First-principles data

Compound; Symmetry; Theory; Photon-energy span of the hyperbolic band [eV]; C* value in CIELAB colour space; CIE L*; red–green coordinate a*; b* color value (+ yellow, − blue); Lowest of the three principal plasma energies [eV]
Ta4GaSi; I422; r2SCAN; 0.00; 1; 77; 0.00; 1; 2.68